Computed values

| Formula | Symmetry | Case | Theory | Remark | Result |
|---|---|---|---|---|---|
| diamond cubic Si | - | (S(Si)–Sb(Si)) defect complex, charge +1, atom: S with 3 Si at 2.29 Å, part of the defect | PBEsol ΔSCF on r2SCAN geometries | such values missed their lab check, which had only other elements; one k-point can split like atoms by about 0.3 eV; less sure, as charge may have moved towards the hole | core-level S 2p binding-energy shift (relative to S on Si's site at charge 0) 0.12 eV |
| alpha-quartz SiO2 | P3221 | B on Si's site next to S on O's site, charge -1, atom: S with 1 B at 2.02 Å and 1 Si at 2.04 Å, part of the defect | PBEsol ΔSCF on r2SCAN geometries | such values missed their lab check, which had only other elements | core-level S 2p binding-energy shift (relative to S on O's site at charge 0) -2.02 eV |
| 2H-MoS₂ | - | N(S) center, 2H polytype, at the measured lattice, charge -1, atom: S with 3 Mo at 2.41 Å and 1 N at 2.74 Å, 2.7 Å from the defect | HSE06 ΔSCF on r2SCAN geometries | such values missed their lab check, which had only other elements | core-level S 2p binding-energy shift (relative to the perfect crystal) -0.60 eV |